HSE06 gives the (010) facet of monoclinic CdZn2S3 (space group Cc) (11.7 Å thick) a valence band maximum below the vacuum level of 6.6 eV.
HSE06 gives the (100) facet of orthorhombic Ca2CdBi2 (space group Cmc2_1) (4.7 Å thick) a valence band maximum below the vacuum level of 4.6 eV.